Computed values

With PBEsol on r2SCAN+rVV10 geometries, we obtain for free-standing TiO2(100) (α-PbO2-type parent phase, Pbcn, No. 60, thickness of 6 cation layers) (planes indexed using lattice constants 4.5, 5.5, 4.9 Å, after adsorption of 1 HF on each face of the 27 Å² cell) (remark: not checked against measurements) a surface energy γ (mean of both faces, relative to the crystal and free HF at 0 K) of 0.23 J m⁻² and a mean HF uptake energy per molecule, relative to the adsorbate-free film (negative if downhill) of -1.795 eV.

Calculations on an added In atom (bonded to 5 O at 2.02 to 2.22 Å; 0.6 Å into the amorphous HfO2 from the interface) at In on Hf's site (charge +1; 0.6 Å into the amorphous HfO2 from the interface) in a stack of all-amorphous HfO2-on-InGaZn4O7 stack with HSE06 ΔSCF (remark: atoms' shifts narrowly missed their lab check; one small model of the interface; includes a wider rearrangement of the stack; includes this model's interface dipole) yield a core-level shift (CLS) of In 3d from its mean binding energy inside the pristine (defect-free) amorphous InGaZn4O7 of -0.23 eV.